Computed values

| Compound | System | Method | Remark | Nuclear quadrupole coupling constant C_Q of ⁶⁷Zn [MHz] |
|---|---|---|---|---|
| low-density amorphous InGaZnO$_4$ (4.75 g/cm³) | Zn atom (bonded to 4 O; 3.99 Å from the defect) at interstitial H (charge +1; as a hydroxyl; nearest metals Ga at 2.6 Å, In at 2.8 Å, Ga at 2.9 Å, Zn at 3.0 Å and Zn at 3.4 Å) | LAK on r2SCAN geometries | such values missed their lab check; a learned potential made the glass | 33.7 |